Calculated properties

crystal & case & method & remark & result \\
\hline
gaseous AlH2(hmds) & name: (bis(trimethylsilyl)amido)dihydridoaluminium & binary-encounter-Bethe (BEB) theory on G0W0 levels//ωB97X-D3(BJ) & not checked against measurements & total electron-impact ionization cross section at 70 eV 32.1 Å²; total electron-impact ionization cross section at 100 eV 30.6 Å²; total electron-impact ionization cross section at 200 eV 23.5 Å²; total electron-impact ionization cross section at 500 eV 13.4 Å²; total electron-impact ionization cross section at 1000 eV 8.04 Å² \\
the reaction H2* → 2 H* on Mo(321) precovered with 3.0 (CH3)3CN per nm² & 1.67 nm² cell & harmonic transition-state theory on optB88-vdW//rev-vdW-DF2 & the same calculation in rev-vdW-DF2 missed its lab check on clean surfaces' barriers; the layer has a lower arrangement that the search missed; the layer rearranges into a higher form than its reference, and a lower one may exist; the search may have missed a lower arrangement of the layer & log10 of the backward rate constant in s⁻¹ (300 °C, per site at unit coverages) 0.1; log10 of the reaction probability per collision from the gas (300 °C, if the layer doesn't block it) -0.7 \\